DFT results

Task: estimate the r2SCAN+rVV10 result for TlCrSnS4 (space group No. 6).
Answer: conduction-band density of states effective mass 0.69 mₑ, lightest principal electron mass 0.43 mₑ, maximum directional electron effective mass 1.49 mₑ, CB to CB+1 separation ΔE at the CBM k-point 1.22 eV, hole density-of-states effective mass 1.84 mₑ and mh* along the lightest direction 0.51 mₑ